GGA-PBE gives hexagonal Laves phase HfAl2 (remark: doubtful: the average over energy may be far from the value at the Fermi level itself, and can even change the other way) a DOS near E_F (about ±0.4 eV) of 0.362 states/eV per atom. GGA-PBE predicts that a ZrTi2N3(110) slab (I4/mmm) (8.8 Å slab) has a mean nearest-neighbor separation of 2.072 angstrom, a film thickness t from the outermost nuclear positions of 6.816 angstrom and a min. internuclear distance of 1.990 angstrom. SevenNet-l3i5 (machine-learned potential) gives Ag2MgC2O6 (P-1) a mean atomic volume of 12 Å3/atom. GGA-PBE predicts that the (11-20) surface of PdNi2 (P-3m1) (6.6 Å film) has a WF of 4.6 eV. r2SCAN meta-GGA predicts that LaZn3Pb2 (P6/mmm) has a mean atomic volume of 24 Å3/atom. DFT-LDA predicts that a two-dimensional structure of SnSSe (P63mc) (4-layer slab) has a cleaving energy of 0.2 J/m2. GGA-PBEsol predicts that a two-dimensional structure of ordered InTe0.5Se0.5 (remark: doubtful) has a valence band maximum below the vacuum level of 5.6 eV. TPSS predicts that InGaAl2O6 (Cm) has a calculated band gap of 3.0 eV.